crystal & system & method & mean H–W distance over 2 neighbors of the defect H atom in a 72-site cell with one k-point [angstrom] & net spin magnetic moment [μ_B] \\
\hline
2H-WSe$_2$ & molybdenum–hydrogen complex (Mo$_\text{W}$–H$_\text{i}$), 2H polytype, at the measured lattice, charge 0, C2v symmetry & r²SCAN & 1.853 & 1 \\